First-principles data

We ran transition-state theory on r2SCAN+rVV10 on 1-octanethiol adsorbed on a-SiO2 with an OH site density of 4.1 sites/nm² (cell footprint 2.90 nm², gas pressure set to 10 Pa) (remark: not checked against measurements; one patch of a glass that a learned potential made; the slab has a lower form) and found that its log10 θ_eq of the intact molecule at 250 °C, neglecting reactions is -5.2.